DFT results

With r2SCAN, we obtain for Sc2PSbO8 (Cmmm) a hole effective mass (harmonic mean over directions) of 2.031 m₀, a G$_H$ of 114.7 GPa, a VRH Young's modulus of 291.7 GPa, a Poisson's ratio (Voigt–Reuss–Hill average) of 0.272 and a longitudinal wave speed c$_L$ in a polycrystal of 8.725 km s⁻¹.